Computed values

compound & case & theory & remark & +1/-1 CTL with respect to the VBM of Si [eV] \\
\hline
interstitial H near the SiO$_{2}$/Si(110) interface & 1.5 Å deep in the Si from interface 1, bonds to 2 Si at charge +1 vs. 1 Si at charge -1 & r²SCAN & one site in one model; one charge is only metastable; its depth differs with its charge; the same calculation in HSE06 missed its lab check & 0.78 \\